Task: estimate the DD-PBE0 on HSE06 geometries result for Ge on Al's site next to Si on Al's site in alpha-Al2O3 [R-3c] (charge +1, spin 1/2, about C1 symmetry) (remark: this charge is never the stable one).
Answer: total aluminum spin population 0.01 electrons, total germanium spin population 0.40 electrons, total oxygen spin population 0.58 electrons and total silicon spin population 0.00 electrons

Q: What does DD-PBE0 on HSE06 geometries give for chromium incorporated on the aluminum sublattice in AlN (charge q = -1, electron spin 2, symmetry ≈ C_3v)?
A: The total aluminum spin population is 0.17 electrons, the total chromium spin population is 3.57 electrons and the total nitrogen spin population is 0.26 electrons.